rVV10 gives Pt$_{2}$SSe$_{2}$Te (space group Pm) a density of electronic states g(E) within roughly 0.4 eV on either side of the Fermi level of 0.303 states/eV per atom. BEEF-vdW gives a (010)-oriented surface of Au$_{2}$Al (space group Cmc2$_{1}$) (13.3 Å film) a work function of 4.9 eV. GGA-PBEsol gives a (11-20)-oriented surface of Zr$_{4}$GeC$_{2}$S (space group P-6m2) (8.4 Å film) a surface energy γ of 2.3 J/m². rev-vdW-DF2 predicts that RbLi2YCl6 (space group R-3) has a theoretical energy band gap of 5.2 eV. SOGGA gives a (100)-oriented surface of SrTcO$_{3}$ (space group C2/m) (18.2 Å film) an electron affinity of 3.0 eV. LDA gives a (110)-oriented surface of HfO$_{2}$ (space group Pca2$_{1}$) (3.6 Å film) (remark: doubtful: it includes the strain energy of another functional's geometry) a surface energy γ of 1.5 J/m². GGA-PBEsol predicts that the (11-20) surface of Ba2AuO2I (space group R-3m) (6.5 Å film) has a theoretical E$_{g}$^dir of 1.791 eV. PBEsol+DMFT gives TaCo$_{6}$Al (space group P4/mmm) a largest screened d-shell local moment in the paramagnetic phase of 0.743 μB, a largest instantaneous d-shell magnetic moment of 1.551 μB and a mass enhancement factor of 1.843.